At the GGA-PBE level, monoclinic Al$_{2}$YInN$_{4}$ (space group Pm) shows an enthalpy of formation of -0.94 eV per atom.
At the GGA-PBEsol level, monoclinic GeSiO$_{4}$ (space group P2$_{1}$/c) (keeping the SnSiO$_{4}$ lattice) shows an average electron effective mass of 0.14 m₀.
At the GGA-PBEsol level, ScGaN2 (space group R-3m) shows an orientationally averaged effective hole mass (harmonic average) of 0.644 m₀.
At the SevenNet-l3i5 (machine-learned potential) level, rhombohedral Ni$_{2}$PBr (space group R3m) (remark: doubtful: it relaxed to a cell whose proportions differ from the given one's by over 8%) shows a cell volume per atom of 18.1 Å³ per atom.
At the GGA-PBE level, trigonal Ni$_{2}$RuSi$_{6}$ (space group P$\bar{3}$m1) ([11$\bar{2}$0]–[1$\bar{1}$00] shear strain: +1.5%) shows a calculated bandgap of 0.00 eV.
At the LDA level, ordered Cs<sub>0.5</sub>Na<sub>0.5</sub>Cl (space group Cmcm, no. 63) shows a calculated bandgap of 4.47 eV.
According to GFN1-xTB (tight binding), hexagonal diamond Si has an orientationally averaged effective hole mass (harmonic average) of 0.380 m₀. Experimentally, Si (Fd-3m) has a hole mass of 0.49 m_e (300 K).
At the GGA-PBEsol level, rhombohedral CrZr$_{2}$HfF$_{12}$ (space group R$\bar{3}$m) (+2.4% biaxial strain parallel to (0001)) shows a cell volume per atom of 18.0 Å³ per atom.
According to PET-MAD-S 1.6 (machine-learned potential), tetragonal GaNaS$_{2}$ (space group I$\bar{4}$2d) has a minimum optical phonon frequency ω$_{min}$ at the Γ point (imaginary modes negative) of 87.98 1/cm.
At the PBE0@PBE level, wurtzite GaN (space group P63mc) (+2% biaxial strain in the (0001) plane, other dimensions held) shows a calculated minimum vertical band gap of 3.521 eV. As measured, unstrained GaN (2H, P63mc) has a band gap of 3.4 eV.
According to GFN1-xTB (tight binding), InGa2As3 (space group I-4m2) (remark: without LO-TO splitting) has a highest Γ-point phonon frequency of 236 1/cm.
According to EAM (force field), orthorhombic AgAuPt$_{2}$ (space group Pmm2) has a minimum optical phonon frequency ω$_{min}$ at the Γ point (imaginary modes negative) of 58.00 1/cm.
At the GFN1-xTB (tight binding) level, hexagonal MoWSe$_{4}$ (space group P$\bar{6}$m2) (+1.6% biaxial strain parallel to (0001), zero out-of-plane strain) shows an orientationally averaged effective hole mass (harmonic average) of 0.633 m₀, a total energy per atom referenced to zero strain of 5.486 meV per atom and an average in-plane stress (σ$_{xx}$ + σ$_{yy}$)/2 (tensile > 0) of 2.729 GPa.
According to GW (G0W0@PBEsol), AlInGa2S6 (space group R3) (+3% uniaxial strain along [11-20], other dimensions held) has a calculated bandgap of 1.66 eV.
According to GGA-PBE, Li2AgAl3O6 (space group C2/m) (-2.4% biaxial strain in the (001) plane) has an average electron effective mass of 0.47 m₀.
At the SevenNet-l3i5 (machine-learned potential) level, orthorhombic Nb$_{2}$CaSrO$_{6}$ (space group Imm2) shows a bulk modulus B$_{0}$ of 164 GPa.
According to r²SCAN, C54 TiSi$_{2}$ (space group Fddd) (under 3 GPa) has a maximum distance from Si to its first-shell neighbors of 2.771 Å and a change in cell volume of -1.945 %.
At the r²SCAN level, orthorhombic Ni$_{2}$CoFe (space group Pmm2) (uniaxially strained by +1% along [001]) shows a D(E) averaged from about 0.2 eV below to about 0.2 eV above E$_{F}$ of 0.905 states/eV per atom, a Fermi velocity averaged over the Fermi surface of 2.943 10⁵ m/s, a spin polarization around the Fermi energy of -67.88 % and a largest single-site spin moment (m$_{max}$) of 2.971 μ_B.
At the rev-vdW-DF2 level, monoclinic WCuSe$_{4}$ (space group P2/m) shows a volumetric mass density of 7.412 g/cm^3, a mean nearest-neighbour distance of 2.472 Å, a unit-cell parameter a of 5.485 Å, a lattice constant b of 3.440 Å, a lattice parameter c of 6.690 Å and an angle between the a and c axes of the conventional cell of 91.68 degrees.
According to LDA, orthorhombic W$_{3}$O$_{5}$Se$_{4}$ (space group Amm2) (under 1 GPa) has a cell volume per atom of 20.5 Å³ per atom.
At the WC level, hexagonal PtCo (space group P$\bar{6}$m2) (keeping the CoCu lattice) shows a D(E) averaged from about 0.2 eV below to about 0.2 eV above E$_{F}$ of 0.848 states/eV per atom, a Fermi velocity averaged over the Fermi surface of 4.500 10⁵ m/s, a spin polarization around the Fermi energy of -60.59 % and a largest single-site spin moment (m$_{max}$) of 1.746 μ_B. As measured, unstrained PtCo (CuAuI type, P4/mmm) has an ordered moment of 1.6 μB (for Co, ordered).
According to GGA-PBE, Zr3GeO8 (space group Cmmm) has a calculated bandgap of 2.39 eV.
According to LAK, cubic Au$_{2}$HfLi (space group Fm$\bar{3}$m) (under 2 GPa) has a D(E) averaged from about 0.2 eV below to about 0.2 eV above E$_{F}$ of 0.519 states/eV per atom and a Fermi velocity averaged over the Fermi surface of 7.003 10⁵ m/s.
At the r²SCAN level, orthorhombic Ti$_{2}$ZrTaO$_{8}$ (space group Cmm2) (remark: doubtful) shows a D(E) averaged from about 0.4 eV below to about 0.4 eV above E$_{F}$ of 0.306 states/eV per atom and a spin polarization around the Fermi energy of 77.94 %.
According to RPBE, hexagonal Ag$_{3}$Co (space group P$\bar{6}$m2) (-1% biaxial strain parallel to (0001)) has a D(E) averaged from about 0.2 eV below to about 0.2 eV above E$_{F}$ of 0.689 states/eV per atom, a Fermi velocity averaged over the Fermi surface of 4.660 10⁵ m/s, a spin polarization around the Fermi energy of -58.76 % and a largest single-site spin moment (m$_{max}$) of 1.850 μ_B.
At the GGA-PBEsol level, HfV3N4 (space group P4/mmm) shows an enthalpy of formation of -1.24 eV per atom.
According to GGA-PBEsol, cubic TiSrO$_{3}$ (space group Pm$\bar{3}$m) (under 1.5 GPa) (remark: doubtful) has an orientationally averaged effective hole mass (harmonic average) of 1.107 m₀.
According to MACE-MPA-0 (machine-learned potential), orthorhombic Ti$_{2}$N$_{2}$O (space group Cmc2$_{1}$) has a cell volume per atom of 16.9 Å³ per atom.
According to GGA-PBEsol, tetragonal NiPtGeSi (space group P4mm) has a Fermi velocity averaged over the Fermi surface of 6.291 10⁵ m/s.
According to WC, ErS (space group Fm-3m) (+2.4% uniaxial strain along [001]) (remark: not the ground state) has a D(E) averaged from about 0.2 eV below to about 0.2 eV above E$_{F}$ of 7.575 states/eV per atom, a Fermi velocity averaged over the Fermi surface of 0.304 10⁵ m/s, a spin polarization around the Fermi energy of -97.53 % and a largest single-site spin moment (m$_{max}$) of 2.284 μ_B.
At the GGA-PBEsol level, AlBNSb (space group Pmm2) (on the lattice of AlBNAs) shows a mean nearest-neighbour distance of 1.811 Å and an average Sb-site bond length (2 nearest neighbors) of 2.275 Å.
According to rVV10, trigonal Ga$_{4}$TeSe$_{3}$ (space group P3m1) (uniaxially strained by +2.25% along [11$\bar{2}$0]) (remark: doubtful: the gap is so narrow that the bands may be crossed or inverted) has a calculated minimum vertical band gap of 0.102 eV.